monoclinic PdPt<sub>2</sub>In<sub>2</sub> in C2/c | r2SCAN | avg. Bader vol. (Pd): 16.9 Å^3 | avg. Bader vol. (Pt): 19.7 Å^3 | avg. Bader vol. (In): 14.8 Å^3
MgPd2Sb2 in Pmmn | r2SCAN | avg. Bader vol. (Mg): 6.3 Å^3 | avg. Bader vol. (Pd): 21.9 Å^3 | avg. Bader vol. (Sb): 26.0 Å^3
FePdBr7 in Pc | r2SCAN+U+rVV10 | avg. Bader vol. (Fe): 12.6 Å^3 | avg. Bader vol. (Pd): 14.7 Å^3 | avg. Bader vol. (Br): 34.9 Å^3
tetragonal YTiSb in P4/nmm | r2SCAN | avg. Bader vol. (Y): 17.9 Å^3 | avg. Bader vol. (Ti): 15.7 Å^3 | avg. Bader vol. (Sb): 36.7 Å^3
rhombohedral CaSc<sub>2</sub>PaS<sub>6</sub> in R3 | r2SCAN | avg. Bader vol. (Ca): 13.9 Å^3 | avg. Bader vol. (Sc): 10.3 Å^3 | avg. Bader vol. (Pa): 20.9 Å^3 | avg. Bader vol. (S): 30.1 Å^3
Ca2AuSn in Amm2 | r2SCAN | avg. Bader vol. (Ca): 15.2 Å^3 | avg. Bader vol. (Au): 37.9 Å^3 | avg. Bader vol. (Sn): 40.1 Å^3
monoclinic Yb(H<sub>2</sub>PO<sub>2</sub>)<sub>3</sub> in C2/m | r2SCAN+rVV10 | avg. Bader vol. (Yb): 12.2 Å^3 | avg. Bader vol. (H): 9.8 Å^3 | avg. Bader vol. (P): 4.9 Å^3 | avg. Bader vol. (O): 18.0 Å^3
orthorhombic Sc<sub>2</sub>HfCuAu<sub>2</sub>Zn<sub>3</sub> in Amm2 | r2SCAN | avg. Bader vol. (Sc): 11.1 Å^3 | avg. Bader vol. (Hf): 14.5 Å^3 | avg. Bader vol. (Cu): 16.6 Å^3 | avg. Bader vol. (Au): 26.3 Å^3 | avg. Bader vol. (Zn): 16.5 Å^3
Er2Ni2In in P4/mbm | r2SCAN | avg. Bader vol. (Er): 15.9 Å^3 | avg. Bader vol. (Ni): 18.9 Å^3 | avg. Bader vol. (In): 25.8 Å^3
orthorhombic Pd<sub>3</sub>BiSb<sub>2</sub> in Cmcm | r2SCAN | avg. Bader vol. (Pd): 18.9 Å^3 | avg. Bader vol. (Bi): 24.8 Å^3 | avg. Bader vol. (Sb): 23.1 Å^3
rhombohedral Sc<sub>4</sub>Zn<sub>3</sub>Sn in R-3m | r2SCAN | avg. Bader vol. (Sc): 12.5 Å^3 | avg. Bader vol. (Zn): 24.0 Å^3 | avg. Bader vol. (Sn): 33.4 Å^3
trigonal BaEu(OH)<sub>2</sub>Cl<sub>2</sub> in P3m1 | r2SCAN | avg. Bader vol. (Ba): 25.9 Å^3 | avg. Bader vol. (Eu): 20.8 Å^3 | avg. Bader vol. (O): 18.7 Å^3 | avg. Bader vol. (H): 3.1 Å^3 | avg. Bader vol. (Cl): 34.3 Å^3